First-principles data

crystal	symmetry	case	experiment	functional	remark	result
orthorhombic Co<sub>2</sub>AlO<sub>4</sub> (cobalt aluminum oxide)	Imma	-	-	r2SCAN	-	maximum atom-resolved spin moment 2.620 μB
trigonal ordered Mo<sub>0.5</sub>W<sub>0.5</sub>Se<sub>2</sub>	P-3m1	ε_[11-20] = +1.2%, uniaxial	-	PBE+D3(BJ)	-	unit cell dimension a 3.284 Å; unit cell dimension c 25.47 Å; crystallographic density D<sub>x</sub> 8.261 g cm⁻³; average nearest-neighbor distance ⟨d<sub>NN</sub>⟩ 2.529 Å; minimum distance from Se to its nearest neighbors 2.525 Å; longest Se bond length in the first coordination shell 2.542 Å
WO3	P4/nmm	-	WO3 (phase not stated): Debye temperature 380 K (1 to 55 K, calorimetric, heat capacity)	PBE	-	c<sub>33</sub> 165.1 GPa; c<sub>44</sub> 56.73 GPa; VRH Poisson's ratio 0.256; speed of sound (longitudinal, polycrystalline) 6.422 km/s; polycrystalline shear wave velocity 3.679 km/s; Debye temperature Θ<sub>D</sub> from the average sound velocity 500.9 K
orthorhombic TiRuIr<sub>2</sub>O<sub>8</sub> (titanium ruthenium iridium oxide)	Cmm2	ε_[010] = -0.8%, uniaxial	-	PBE	-	mean atomic volume 11 Å³ per atom
tetragonal NbZrO<sub>4</sub> (niobium zirconium oxide)	P-4m2	-	-	MACE-MPA-0 (machine-learned potential)	without LO-TO splitting	highest optical phonon frequency at Γ 566 cm⁻¹
rhombohedral YLu<sub>2</sub>ScO<sub>6</sub> (yttrium lutetium scandium oxide)	R3	+1% biaxial strain in (11-20), no Poisson relaxation	-	PET-OMat-S (machine-learned potential)	-	ΔE vs. the undeformed cell 2.525 meV per atom; half-trace of the in-plane stress tensor (compression negative) 2.777 GPa
wurtzite Si<sub>0.5</sub>Ge<sub>0.5</sub>	-	-	-	PET-OMAD-S (machine-learned potential)	-	bulk elastic modulus 76 GPa
cubic trilithium antimonide	-	under biaxial strain of -1.2% in the (111) plane	-	GLLB-SC	-	hole eff. mass (directional harmonic avg.) 0.315 m_e
orthorhombic SnPbZrTiO<sub>6</sub>	Imm2	-	-	PBEsol	doubtful	CBM effective mass 0.90 m_e
Tl2MgZnH6	Fm-3m	-	-	PBEsol	-	theoretical smallest direct gap 0.769 eV
tetragonal Hf<sub>5</sub>C<sub>2</sub>N<sub>3</sub>	I4/mmm	-	-	PBEsol	-	unit cell dimension a 3.208 Å; unit cell dimension c 22.72 Å; crystallographic density D<sub>x</sub> 13.62 g cm⁻³; average nearest-neighbor distance ⟨d<sub>NN</sub>⟩ 2.241 Å; minimum distance from C to its nearest neighbors 2.225 Å; longest C bond length in the first coordination shell 2.299 Å
rutile hafnium(IV) oxide	P4<sub>2</sub>/mnm	-	HfO2 (phase not stated): formation enthalpy -1140 kJ/mol	BLYP	doubtful: it includes the strain energy of another functional's geometry	formation enthalpy -3.8 eV atom⁻¹
orthorhombic Fe<sub>3</sub>PtB<sub>2</sub> (iron platinum boride)	Fmm2	-	-	PET-OMat-S (machine-learned potential)	without LO-TO splitting	highest optical phonon frequency at Γ 498 cm⁻¹
orthorhombic Ga<sub>5</sub>AlP<sub>6</sub> (gallium aluminum phosphide)	C222	under biaxial strain of +1.2% in the (001) plane	-	PET-OMAD-S (machine-learned potential)	-	ΔE vs. the undeformed cell 2.045 meV per atom; half-trace of the in-plane stress tensor (compression negative) 1.370 GPa
TiTa2NbC4	R3m	-	-	PBEsol	-	mean atomic volume 11 Å³ per atom
tetragonal scandium orthoarsenate	I-4	-	-	HSE03	-	theoretical smallest direct gap 6.090 eV